Task: estimate the LDA result for ordered Ga0.5Al0.5Bi [P-4m2, no. 115].
Answer: incompressibility 46 GPa

Task: estimate the SevenNet-0+D3(BJ) (machine-learned potential) result for ordered GaTe0.25Se0.5S0.25 [P3m1, no. 156].
Answer: incompressibility 28 GPa